Computed values

one Mo adatom on strained Rh(111) (εxx = εyy = +1.5%) by transition-state theory on r2SCAN+rVV10 with PBEsol's prefactor (remark: not checked against measurements; the slab's magnetism may be an artefact) => adatom hop rate per path along the easy diffusion direction at 25 °C 75000 s⁻¹, adatom hop rate per path along the easy diffusion direction at 100 °C 2.6e+06 s⁻¹, adatom hop rate per path along the easy diffusion direction at 250 °C 1.5e+08 s⁻¹, adatom hop rate per path along the easy diffusion direction at 400 °C 1.4e+09 s⁻¹
isolated cobalt adatom on Ru(0001) at full hydrogen coverage of the fcc hollows by transition-state theory on RPBE with r2SCAN+rVV10's prefactor (remark: the same calculation in r2SCAN+rVV10 missed its lab check on barriers) => adatom hop rate per path along the easy diffusion direction at 25 °C 5.2e+06 s⁻¹, adatom hop rate per path along the easy diffusion direction at 100 °C 7.8e+07 s⁻¹, adatom hop rate per path along the easy diffusion direction at 250 °C 1.7e+09 s⁻¹, adatom hop rate per path along the easy diffusion direction at 400 °C 9.6e+09 s⁻¹